DFT results

BaSrSn$_4$O$_6$ (Amm2)
functional: hybrid DFT (HSE06)
computed smallest direct gap: 1.361 eV
hole mass (harmonic mean over directions): 0.305 m_e

Rh$_2$Pt$_3$Cu$_2$ (R3m), at 8 GPa
functional: DFT (r2SCAN)
change in volume: -3.064 %